Simulation summary

## RaY2NiO5 (No. 71)
HSE06 results
sizes of the largest moments within atomic spheres (Ni): 1.63 μB

## La2Mo2O7 (I41/a)
HSE06 results
sizes of the largest moments within atomic spheres (Mo): 1.15 μB

## CaFe2O4-type NaTi2O4
HSE06 results
sizes of the largest moments within atomic spheres (Ti): 0.38 μB

## Cs3Ag2MnCl8 (P-3m1)
HSE06 results
sizes of the largest moments within atomic spheres (Mn): 4.17 μB